First-principles data

Compound	Symmetry	System	Functional	Remark	Highest-frequency Γ mode without LO–TO splitting [1/cm]
Ru2Co3Si10	R-3m	-	MACE-MPA-0 (machine-learned potential)	without LO-TO splitting	349
Sr2Ti3O8	C2/m	-	rigid-ion Morse (force field)	without LO-TO splitting	791
HgBe3S3Te	R3m	-	SOGGA	without LO-TO splitting	631
Co2CuAl4	C2/m	-	GGA-PBEsol	without LO-TO splitting	365
TbPtAs	F-43m	-	PET-OMat-S (machine-learned potential)	without LO-TO splitting	156
Zr6SiAs2	P-62m	-	PET-OMAD-S (machine-learned potential)	without LO-TO splitting	427
half-Heusler MgCuSb	-	+1.5% (001) biaxial strain	r²SCAN	without LO-TO splitting	220
Zr2Ta5	I4/mmm	-	EAM (force field)	without LO-TO splitting	195
In2O6BrCl	R3m	-	GGA-PBEsol	without LO-TO splitting	900
Sc2Pt6B	Fm-3m	-	HSE	without LO-TO splitting	592
NiAg2Mn2O6	R-3	-	PET-OMat-S (machine-learned potential)	not the ground state; without LO-TO splitting	543
Cs3K3Sb2	R-3m	-	SG4	without LO-TO splitting	180